Simulation summary

compound  symmetry  case  method  remark  result
Ti4SnSiC2  P-6m2  uniaxial [11-20] strain of +1%, laterally clamped  vdW-DF-cx  -  density of states within about 0.2 eV of the Fermi energy 0.411 states/eV per atom
HfZr2CoNi2Al3  Amm2  ε_biax = -2% in the (001) plane  r²SCAN+SOC  -  density of states within about 0.2 eV of the Fermi energy 0.588 states/eV per atom; strain energy 9.155 meV per atom; mean in-plane stress σ∥ (positive = tensile) -4.843 GPa
Ta3Nb2C5  Immm  (010) in-plane biaxial strain of +2.25%, no out-of-plane cell relaxation  HSE06  -  density of states within about 0.2 eV of the Fermi energy 0.299 states/eV per atom
TiCr2S6  C2/m  uniaxial [010] strain of -1.5%  LDA  doubtful: the run may have ended in a false, metastable or unconverged electronic or spin state  density of states within about 0.2 eV of the Fermi energy 1.306 states/eV per atom; largest local spin magnetic moment μ_spin 0.000 μB
Nb5W2  R-3m  -  r²SCAN+SOC  -  density of states within about 0.2 eV of the Fermi energy 0.978 states/eV per atom
Ba2Au2Zn  C2/m  -0.8% biaxial strain in the (001) plane  PBEsol  -  density of states within about 0.2 eV of the Fermi energy 0.643 states/eV per atom; strain energy 0.596 meV per atom; mean in-plane stress σ∥ (positive = tensile) -0.426 GPa
orthorhombic tungsten diphosphide  -  +1.2% [100]/[001] shear strain  PBEsol  -  density of states within about 0.2 eV of the Fermi energy 0.182 states/eV per atom; strain energy 1.073 meV per atom; τ_shear 1.958 GPa
CrTaNbN3  P3m1  -  WC  -  density of states within about 0.2 eV of the Fermi energy 0.395 states/eV per atom; spin polarization near EF -18.09 %; largest local spin magnetic moment μ_spin 2.010 μB